Q: What does PET-OMat-S (machine-learned potential) give for In2AlPSb2 [I-4m2, no. 119]?
A: The lowest optical phonon at the zone centre (negative if imaginary) is 46.11 cm⁻¹.

Q: What does HSE06 give for a Ga substitutional on Sn in a sheet of InSnTe (substituted fraction x = 1/8) (remark: doubtful: it includes the strain energy of another functional's geometry)?
A: The substitution energy is 0.3 eV.

Q: What does HSEsol give for the (010) surface of Ca2Cu2Ga [C2/c] (5.6 Å film) (remark: doubtful: it includes the strain energy of another functional's geometry)?
A: The surface energy is 0.9 J/m².

Task: estimate the BEEF-vdW result for a sheet of NiNb2S4Se2.
Answer: density of states within about 0.4 eV of the Fermi level 0.200 states/eV per atom

Q: What does r2SCAN give for a (010) slab of calcium metatantalate (CaTa2O6) [C2/m, no. 12] (3.8 Å slab)?
A: The theoretical smallest direct gap is 3.913 eV.

Q: What does PBEsol give for a neutral P vacancy in CsRbAuP [P21/m, no. 11] (32-atom simulation cell, with respect to the elemental phases)?
A: The formation energy is 2.6 eV.

Task: estimate the LDA result for Ga substituting for B (10-fold site) in Mo5B3 [Fmmm] (1 in 12).
Answer: density of states within about 0.4 eV of the Fermi level 0.540 states/eV per atom

Task: estimate the rev-vdW-DF2 result for a freestanding sheet of kermesite (antimony oxysulfide) (number of layers: 2).
Answer: electron affinity 4.0 eV

Q: What does SOGGA give for the (010) surface of IrPTe [Pmn21] (4.9 Å film) (remark: doubtful)?
A: The work function is 4.8 eV.

Q: What does PET-MAD-S 1.6 (machine-learned potential) give for a neutral Ca vacancy in CaIn3 [P63/mmc, no. 194] (24-atom simulation cell, Ca-rich chemical potentials)?
A: The formation energy is 1.8 eV.

Task: estimate the PBEsol result for PbCdOCl2 [P21/c].
Answer: volume 22 Å³ per atom

Task: estimate the HSE06 result for LaAgInGa [F-43m, no. 216].
Answer: theoretical gap between filled and empty levels 0.000 eV

Task: estimate the r2SCAN result for a neutral Zn vacancy (site 2 of 2) in HfRh4NiZn2 [P4/mmm, no. 123] (32-atom simulation cell, with respect to the elemental phases).
Answer: formation energy 3.2 eV

Q: What does MACE-MPA-0+D3(BJ) (machine-learned potential) give for an As substitutional on P (site 2 of 4) in SrP3 [C2/m, no. 12] (substituted fraction x = 1/24)?
A: The substitution energy is 0.2 eV.

Task: estimate the LDA result for a Ge substitutional on Al in InAlTe3 [R3m, no. 160] (substituted fraction x = 1/7).
Answer: density of states within about 0.4 eV of the Fermi level 0.333 states/eV per atom

Q: What does r2SCAN give for a Mn substitutional on vanadium (site 1 of 2) in V4Mo3 [R-3m, no. 166] (substituted fraction x = 1/16)?
A: The density of states within about 0.4 eV of the Fermi level is 0.801 states/eV per atom.

Q: What does r2SCAN+SOC give for a (11-20) slab of Ti4AuZnC2 [P-6m2, no. 187] (6.1 Å slab)?
A: The theoretical band gap is 0.0 eV.

Task: estimate the PET-MAD-S 1.6 (machine-learned potential) result for SnCSi6 [I212121].
Answer: shear modulus (Hill average) 60.58 GPa, Young's modulus (Hill average) 149.2 GPa, highest zone-centre vibration of the computed cell 639.6 cm⁻¹, Poisson's ratio (Hill average) 0.232, longitudinal speed of sound in a polycrystal 7.164 km/s and transverse speed of sound in a polycrystal 4.233 km/s

Task: estimate the LDA result for Bi substituting for Sn in Cu2CdSnS3Se [Cm] (1 in 4) (remark: doubtful).
Answer: net spin moment of the cell 0.004 μB and largest spin moment on one atom 0.000 μB

Measurements on undoped BP (F-43m) find a band gap of 2.1 eV.
Q: What does r2SCAN give for a Li substitutional on B in wurtzite boron monophosphide (substituted fraction x = 1/24)?
A: The theoretical widest gap near the Fermi level is 0.953 eV and the theoretical gap between filled and empty levels is 0.000 eV.

Task: estimate the HSE06 result for a (001) slab of Nb4InTe4Se4 [F-43m, no. 216] (16.5 Å slab).
Answer: theoretical band gap 0.0 eV

Task: estimate the r2SCAN result for Ta2NbW4 [Cm, no. 8].
Answer: density of states within about 0.4 eV of the Fermi level 0.640 states/eV per atom

Q: What does r2SCAN give for Ba2TeH2 [I4/mmm]?
A: The elastic constant C44 is 17.32 GPa, the Poisson's ratio (Hill average) is 0.262, the longitudinal speed of sound in a polycrystal is 3.367 km/s, the transverse speed of sound in a polycrystal is 1.914 km/s and the elastic Debye temperature is 211.2 K.

Q: What does MS-PBEl give for a P substitutional on C in Hf4ZrC4 [I4/m, no. 87] (substituted fraction x = 1/16)?
A: The density of states within about 0.4 eV of the Fermi level is 0.285 states/eV per atom.

Task: estimate the TPSS result for a Mn substitutional on Co (site 1 of 7) in Ru5Co7 [P3m1, no. 156] (doped with 14.3% manganese).
Answer: density of states within about 0.4 eV of the Fermi level 1.074 states/eV per atom, spin polarisation near the Fermi level -23.81 %, net spin moment of the cell 12.37 μB and largest spin moment on one atom 3.288 μB

Task: estimate the HSE06 result for a Ga substitutional on In in La7In [Fm-3m, no. 225] (substituted fraction x = 1/4).
Answer: density of states within about 0.4 eV of the Fermi level 1.174 states/eV per atom

Q: What does HSE06 give for a (110) slab of MgZn2Te3 [C2221, no. 20] (17.7 Å slab)?
A: The theoretical smallest direct gap is 2.604 eV.

Task: estimate the SevenNet-0 (machine-learned potential) result for a neutral Al vacancy in AlSbSe4 [C2/m] (36-atom cell, from the pure elements) (remark: doubtful: it includes the strain energy of another functional's geometry).
Answer: formation energy 3.0 eV

Task: estimate the r2SCAN result for a freestanding sheet of HfZrTaS6.
Answer: lattice constant a 3.557 Å, lattice constant b 18.56 Å and height between the outermost atoms 2.963 Å

Task: estimate the MACE-MPA-0 (machine-learned potential) result for a (100) slab of IrCo7Ni2 [C2/m, no. 12] (12.5 Å slab).
Answer: surface energy 2.5 J/m²

Q: What does PET-OMat-S+D3(BJ) (machine-learned potential) give for a Ge substitutional on Al (site 4 of 4) in In3Al4As4Sb3 [Cm, no. 8] (substituted fraction x = 1/12)?
A: The substitution energy is 0.7 eV.

Q: What does HSE12 give for a (11-20) slab of dipotassium ditelluride (KTe) [P63/mmc, no. 194] (8.3 Å slab)?
A: The theoretical smallest direct gap is 1.844 eV.